{"formula": "adsorbate-free Si(001)-(2×1)", "case": "reaction BH3(g) → BH2* + H* (dissociative adsorption) at facing atoms of two dimer rows (bare Si and bare Si), 2.36 nm² simulation cell", "xc": "transition-state theory on r2SCAN+rVV10", "remark": "this method missed its lab check on barriers; the path was followed in a higher electronic state", "log10 of the rate constant of crossing the barrier in s⁻¹ (from the adsorbed state, 400 °C)": 7.9, "log10 of the rate constant of crossing the barrier in s⁻¹ (from the adsorbed state, 600 °C)": 8.8, "log10 of the rate constant of crossing the barrier in s⁻¹ (from the adsorbed state, 800 °C)": 9.4, "log10 of the rate constant of crossing the barrier in s⁻¹ (from the adsorbed state, 1000 °C)": 9.8}
{"formula": "otherwise H-passivated Ge(110) surface", "case": "reaction SnH3* → SnH* + H2(g) (elimination from an adsorbed fragment; the group's H leaves with one of its own H atoms) at two bonded surface atoms (Ge-SnH3 and Ge-H), 1.36 nm² simulation cell", "xc": "transition-state theory on ωB97M-V//r2SCAN+rVV10 with a CCSD(T) cluster correction", "remark": "not checked against measurements; a higher saddle may lie on the way; the surface rearranged as it relaxed", "log10 of the rate constant of crossing the barrier in s⁻¹ (300 °C)": -0.5, "log10 of the rate constant of crossing the barrier in s⁻¹ (400 °C)": 1.5, "log10 of the rate constant of crossing the barrier in s⁻¹ (500 °C)": 3.0}
{"formula": "H-covered Si(001)-2×1, with its top layer of Ge", "case": "reaction H* + H* → H2(g) (recombinative desorption) at the two atoms of one dimer (Ge-H and Ge-H), 2.36 nm² cell", "xc": "transition-state theory on HSE06-D3(BJ)//r2SCAN+rVV10", "remark": "r2SCAN+rVV10 missed its lab check on barriers", "log10 of the rate constant of crossing the barrier in s⁻¹ (400 °C)": -3.0, "log10 of the rate constant of crossing the barrier in s⁻¹ (600 °C)": 0.8, "log10 of the rate constant of crossing the barrier in s⁻¹ (800 °C)": 3.2, "log10 of the rate constant of crossing the barrier in s⁻¹ (1000 °C)": 4.9}
{"formula": "hydroxylated α-cristobalite SiO2(101) (4.9 OH/nm², single silanols)", "case": "etch step (*O)3SiF + HCl(g) + H2O(g) → (*O)2SiClF + *OH + H2O(g) (HCl breaking the Si-O back bond, with H2O as the proton's relay), lateral cell size: 1.63 nm²", "xc": "transition-state theory on r2SCAN+rVV10", "remark": "this method missed its lab check on barriers; a lower adsorbed state, with the proton already passed, may exist; the products lie above the transition state", "log10 of the rate constant of crossing the barrier in s⁻¹ (from the adsorbed state, 25 °C)": -15.1, "log10 of the rate constant of crossing the barrier in s⁻¹ (from the adsorbed state, 250 °C)": -3.1, "log10 of the rate constant of crossing the barrier in s⁻¹ (from the adsorbed state, 600 °C)": 3.3}